Calculated properties

A loss peak (mostly the O-H stretch of weakly hydrogen-bonded OH bonded to Si) in the infrared difference spectrum (after less before, reacting groups only, field normal to the surface, 20 cm-1 line width) of the step O-H* + GaMe3 → O-GaMe2* + CH4 on α-cristobalite SiO2(101) with 4.9 single silanols per nm² (1.6 nm² cell) was studied in r2SCAN+rVV10 (remark: not checked against measurements; the product may have lower forms), where its decrease in IR intensity per cell (single-line equivalent, matched by peak height) equals 18 km/mol.

Within r2SCAN+rVV10, a loss peak (mostly the N-H stretch of weakly hydrogen-bonded NH bonded to two Si) in the infrared difference spectrum (after less before, reacting groups only, field normal to the surface, 20 cm-1 line width) of the step Mo(CO)6 → Mo(CO)5* + CO on (0001) surface of β-Si$_3$N$_4$ bearing 6.0 NH$_2$ and 6.0 NH per square nanometer (1.5 nm² per periodic cell) (remark: not checked against measurements; the product may have lower forms) is found to have a decrease in IR intensity per cell (single-line equivalent, matched by peak height) of 22 km/mol.

A loss peak (mostly the symmetric Si-H stretch of SiH3 bonded to Si) in the infrared difference spectrum (after less before, reacting groups only, field normal to the surface, 20 cm-1 line width) of the step Si2H5* → SiH* + SiH4(g) (at two bonded surface atoms (Si-Si2H5 and Si-H)) on (110)-oriented silicon with hydrogen surface termination outside the reaction site (1.3 nm² per periodic cell) was studied in r2SCAN+rVV10 (remark: not checked against measurements; this method's intensities are noisy on Si and Ge, and weak ones by twofold or more; the product may have lower forms), where its decrease in IR intensity per cell (single-line equivalent, matched by peak height) equals 54 km/mol.

Within r2SCAN+rVV10, a loss peak (mostly the O-H stretch of OH bonded to Hf) in the infrared difference spectrum (after less before, reacting groups only, field normal to the surface, 20 cm-1 line width) of the step OH* + CF3COOH → O2CCF3* + H2O on hydroxylated monoclinic HfO$_2$(-111) with terminal and bridging OH densities of 2.3 and 2.3 nm⁻² respectively (1.3 nm² per periodic cell) (remark: not checked against measurements; the product may have lower forms) is found to have a decrease in IR intensity per cell (single-line equivalent, matched by peak height) of 8.8 km/mol.